Simulation summary

crystal	system	functional	remark	result
isolated neutral Se–Au atom pair	state: lowest found, energy reference: free atoms	scalar-relativistic PBE0	not checked against measurements	interaction energy (0.8 Å apart) 574.3 eV; interaction energy (0.9 Å apart) 353.4 eV; interaction energy (1 Å apart) 219.1 eV; interaction energy (1.1 Å apart) 135.6 eV; interaction energy (1.2 Å apart) 84.24 eV; interaction energy (1.3 Å apart) 52.26 eV
isolated neutral Mg–K atom pair	state: lowest found, energy reference: free atoms	scalar-relativistic ωB97M-V	not checked against measurements	interaction energy (0.125 Å apart) 11416.2 eV; interaction energy (0.15 Å apart) 8346.1 eV; interaction energy (0.2 Å apart) 4832.0 eV; interaction energy (0.25 Å apart) 3035.2 eV; interaction energy (0.3 Å apart) 2048.2 eV; interaction energy (0.35 Å apart) 1471.1 eV